compound; space group; system; lab value; method; remark; result
AsCl2Br; No. 1; P = 8 GPa; -; HSE06+D3; -; "lattice constant a 3.613 Å; unit-cell parameter b 5.096 Å; c-axis lattice parameter 5.789 Å; density ρ 4.146 g cm⁻³; mean nearest-neighbour distance 2.239 Å; smallest first-neighbour distance of arsenic 2.202 Å"
AuSbO4; I-4; -; -; HSE06 hybrid DFT; -; calculated minimum direct band gap 3.848 eV
ordered Hf0.5Zr0.5S2; No. 10; -; -; vdW-DF-C09; -; calculated minimum direct band gap 1.010 eV
L12 TaCo3; -; (111) plane strained biaxially by +2.4%, remaining dimensions unchanged; -; EAM (force field); -; "energy relative to the unstrained structure 22.20 meV per atom; avg. in-plane stress (+ = tension) 11.41 GPa"
Na2CsNbO4; I-42m; -; -; HISS; -; atomic volume 17.9 A^3/atom
Mg2HgZnS4; No. 115; -; -; BEEF-vdW; -; atomic volume 23.5 A^3/atom
In4NAs2Sb; No. 156; -; -; DFT (PBEsol); -; lowest ω_opt(Γ) (< 0 if imaginary) 25.92 cm⁻¹
NiAgIn4; No. 123; -; -; HSE12s+SOC; -; atomic volume 21.8 A^3/atom
TbCo2B2; No. 139; -; -; r2SCAN meta-GGA; not the ground state; atomic volume 11.7 A^3/atom
KTlO2; No. 164; at the lattice parameters of KInO2; -; MGGAC; -; calculated minimum direct band gap 2.039 eV
LiSrP; P-6m2; +1.2% biaxial strain in the (11-20) plane; -; DFT-LDA; -; calculated minimum direct band gap 0.969 eV
Cd2Zn2STe2Se; No. 6; -; -; r2SCAN meta-GGA; -; heat of formation -0.65 eV atom⁻¹
MgSnS2; No. 166; P = 2 GPa; -; r2SCAN meta-GGA; -; lowest ω_opt(Γ) (< 0 if imaginary) 58.59 cm⁻¹
CaEr2S3; No. 164; -; -; DFT-LDA; -; "electronic DOS in a window of about ±0.2 eV centered on the Fermi energy 0.976 states/eV per atom; degree of spin polarisation around E_F -76.93 %; max. atomic spin moment m_s 2.599 μB"
VCl2; C2/m; +3% shear strain between [010] and [001]; -; r2SCAN+D3(BJ)-ATM; -; "max. atomic spin moment m_s 2.565 μB; energy relative to the unstrained structure 0.415 meV per atom; tangential stress 0.207 GPa"
GaSF; No. 160; -; -; HSE06+D3; doubtful: two programs disagree under rVV10; "smallest first-neighbour distance of gallium 1.759 Å; maximum distance from Ga to its first-shell neighbors 1.759 Å"
SrAg2PbCl6; R-3; -; -; PET-OMat-S (machine-learned potential); without LO-TO splitting; maximum zone-center phonon frequency (no LO-TO splitting) 216 cm⁻¹
BaLaAuO4; No. 107; -; -; HSE12s; doubtful; calculated E_gap 0.54 eV
MoGe2C3; No. 156; -; -; PET-OMat-S (machine-learned potential); -; bulk modulus B_0 176 GPa
ZnScGaSe2STe; No. 1; -; -; r2SCAN meta-GGA; -; "density ρ 4.306 g cm⁻³; mean nearest-neighbour distance 2.408 Å; lattice constant a 5.883 Å; unit-cell parameter b 5.979 Å; c-axis lattice parameter 6.784 Å; average bond length from Se to its 3 closest atoms 2.492 Å"
GaAl2P2Sb; No. 44; -; -; HSE06 hybrid DFT; -; "calculated minimum direct band gap 1.481 eV; hole effective mass (harmonic mean over directions) 0.254 m₀"
Mg3In; No. 194; -; -; PET-OMAD-S (machine-learned potential); -; atomic volume 22.0 A^3/atom
Ga3AlP3Sb; Cm; -; -; DFT (PBEsol); without LO-TO splitting; maximum zone-center phonon frequency (no LO-TO splitting) 412 cm⁻¹
stannite-type Cu2HgGeS4; -; -; Cu2HgGeS4 (high-temperature orthorhombic, Pmn21): band gap = 1.6 eV; DFT-LDA; doubtful: the gap is so narrow that the bands may be crossed or inverted; calculated E_gap 0.07 eV
SrSc2In3; No. 123; at the lattice parameters of CaSc2In3; -; r2SCAN+SOC; -; electronic DOS in a window of about ±0.2 eV centered on the Fermi energy 0.627 states/eV per atom
MgZn7S6O2; P3m1; -; -; DFT (PBEsol); -; calculated E_gap 1.43 eV
Ti2Mo2Cu; No. 139; -; -; vdW-DF2; doubtful: it includes the strain energy of another functional's geometry; heat of formation -0.08 eV atom⁻¹
Cs2PbZn2O4; No. 12; -; -; MACE-MPA-0+D3(BJ) (machine-learned potential); without LO-TO splitting; maximum zone-center phonon frequency (no LO-TO splitting) 444 cm⁻¹
InAlGa2P3As; Pm; -; -; r2SCAN meta-GGA; -; "lattice constant a 6.888 Å; unit-cell parameter b 3.972 Å; c-axis lattice parameter 6.900 Å; density ρ 4.190 g cm⁻³; mean nearest-neighbour distance 2.394 Å; interaxial angle β in the conventional cell 109.5 deg"
Ba2Au2CoO2Se2; No. 139; -; -; r2SCAN meta-GGA; "doubtful; without LO-TO splitting"; maximum zone-center phonon frequency (no LO-TO splitting) 360 cm⁻¹
ordered IrGa0.5Al0.5; No. 123; -; -; BEEF-vdW; -; atomic volume 14.1 A^3/atom
HgZn3S2Se2; Amm2; -; -; DFT (PBEsol); -; "hole effective mass (harmonic mean over directions) 0.185 m₀; G_H 25.26 GPa; polycrystalline Young's modulus (Hill) 67.23 GPa; Poisson's ratio from the Hill-averaged bulk and shear moduli 0.331; polycrystalline longitudinal sound velocity 4.156 km s⁻¹"